Calculated properties

Q: What does DFT (PBEsol) give for hexagonal MnNiSi?
A: The volume per atom is 11 Å³/atom.

Task: estimate the PET-OMat-S (machine-learned potential) result for CoMnN2 (I-42d).
Answer: volume per atom 10 Å³/atom

Task: estimate the DFT-LDA result for BiSbSrZn (I4/mmm).
Answer: volume per atom 27 Å³/atom

Q: What does r2SCAN meta-GGA give for O5Sc2Sr2 (P4/mmm) (-2% uniaxial strain along [100])?
A: The volume per atom is 15 Å³/atom.

Q: What does r2SCAN meta-GGA give for Pd3Te8 (R-3) (+0.8% uniaxial strain along [0001])?
A: The volume per atom is 26 Å³/atom.

Q: What does DFT (PBEsol) give for MgO6Sr2U (Fm-3m)?
A: The volume per atom is 14 Å³/atom.

Q: What does PET-MAD-S 1.6 (machine-learned potential) give for AgAl2LiSe4 (I-42m)?
A: The volume per atom is 24 Å³/atom.

Q: What does PET-OMat-S+D3(BJ) (machine-learned potential) give for AlN4ScY2 (C2/m)?
A: The volume per atom is 12 Å³/atom.

Task: estimate the HSE06 hybrid DFT result for Ag2F14Hf2Zn (C2/m).
Answer: volume per atom 14 Å³/atom

Q: What does HSE06+D3 give for Xe (xenon) (Im-3m)?
A: The volume per atom is 73 Å³/atom.

Task: estimate the MS-B86bl result for Al2Co2FeIrTi2 (P-4m2).
Answer: volume per atom 13 Å³/atom

Q: What does PET-MAD-S 1.6 (machine-learned potential) give for Mg3RuPd2InGe2 (Amm2)?
A: The volume per atom is 17 Å³/atom.

Q: What does OFR2 give for B2Co3V (P6/mmm)?
A: The volume per atom is 9 Å³/atom.

Q: What does HSE06+D3 give for C3H12AlN (R3m) (at 3 GPa)?
A: The volume per atom is 8 Å³/atom.

Q: What does EAM (force field) give for NiTi3 (Pm-3n)?
A: The volume per atom is 16 Å³/atom.

Task: estimate the DFT (PBEsol) result for BaS6 (C2/c).
Answer: volume per atom 26 Å³/atom